Computed values

When the O atom (of those within 4 Å) whose 1s level changes most at an O vacancy (charge +2) in amorphous InGaZnO4 (cooled at 270 K/ps) is calculated with r²SCAN with half a core hole (remark: such values missed their lab check; a learned potential made the glass; some sites aren't minima in HSE06; some sites include a lasting rearrangement of the glass), the mean O K-edge absorption onset over 16 sites (cross-section threshold 0.25 Mb, 1 eV broadening, calibrated to the measured ZnO peak) is 531.82 eV, the O K-edge XANES onset energy (minimum across 16 sites, 0.25 Mb cross-section criterion, 1 eV broadening, energy scale aligned with the measured ZnO peak) is 530.31 eV, the O K-edge onset (σ = 0.25 Mb, 1 eV broadening, calibrated to expt. ZnO peak, max. of 16 sites) is 532.87 eV, the spread (1 s.d.) of the X-ray absorption onset at the oxygen K edge among 16 sites is 0.77 eV, the ⟨E_onset⟩ of O K-edge XAS over the 3 sites bound to 1 In and 2 Ga (σ = 0.25 Mb, 1 eV smearing, energy scale set by the measured ZnO peak) is 532.40 eV and the O K-edge XAS onset energy averaged over the 4 sites coordinated by 1 In, 1 Ga and 2 Zn (at a cross section of 0.25 Mb, broadened by 1 eV, aligned to the experimental ZnO peak) is 531.95 eV.

When an O atom (neighbours Ga at 1.85 Å (which has 4 O), Zn at 2.09 Å (5 O), In at 2.11 Å (6 O), Ga at 2.32 Å (5 O)) in amorphous In-Ga-Zn oxide (In:Ga:Zn = 4:2:3) (defect-free, quenched sample 1, 1 eV broadening, energy scale calibrated to ZnO's measured peak) is calculated with LAK with a full core hole on r²SCAN geometries (remark: such values missed their lab check; a learned potential made the glass), the photon energy at which the O K-edge absorption cross section first reaches 0.25 Mb is 532.17 eV, the normalized first moment of the O K-edge XAS spectrum over 528–548 eV is 538.52 eV, the photon energy of the 1st of 2 absorption maxima at the oxygen K edge is 533.6 eV and the hν at the 2nd of 2 O K-edge absorption maxima is 541.0 eV.

When an O atom (neighbours Zn at 1.86 Å (which has 4 O), In at 2.12 Å (5 O), In at 2.20 Å (6 O), Zn at 2.28 Å (5 O)) in amorphous In-Ga-Zn-O (In:Ga:Zn = 5:1:3) (defect-free, quenched sample 1, 1 eV broadening, energy scale calibrated to ZnO's measured peak) is calculated with LAK with a full core hole on r²SCAN geometries (remark: such values missed their lab check; a learned potential made the glass), the photon energy at which the O K-edge absorption cross section first reaches 0.25 Mb is 531.64 eV, the normalized first moment of the O K-edge XAS spectrum over 528–548 eV is 538.50 eV, the photon energy of the 1st of 3 absorption maxima at the oxygen K edge is 534.4 eV, the hν at the 2nd of 3 O K-edge absorption maxima is 537.9 eV and the oxygen K-edge NEXAFS peak position (3rd peak out of 3) is 541.0 eV.

When an O atom (neighbours Ga at 2.02 Å (which has 4 O), Zn at 2.03 Å (4 O), In at 2.14 Å (5 O), In at 2.15 Å (5 O); 2.39 Å from the defect) at an O vacancy (charge 0; the missing O was bonded to 1 In, 1 Ga and 2 Zn; nearest metals Ga at 1.7 Å, In at 1.8 Å, Zn at 1.9 Å, Zn at 2.8 Å and Zn at 2.9 Å) in amorphous In-Ga-Zn-O (In:Ga:Zn = 5:1:6) (1 eV broadening, energy scale calibrated to ZnO's measured peak) is calculated with LAK with a full core hole on r²SCAN geometries (remark: such values missed their lab check; a learned potential made the glass), the photon energy at which the O K-edge absorption cross section first reaches 0.25 Mb is 531.73 eV, the normalized first moment of the O K-edge XAS spectrum over 528–548 eV is 538.39 eV, the photon energy of the 1st of 3 absorption maxima at the oxygen K edge is 533.6 eV, the hν at the 2nd of 3 O K-edge absorption maxima is 538.1 eV and the oxygen K-edge NEXAFS peak position (3rd peak out of 3) is 545.0 eV.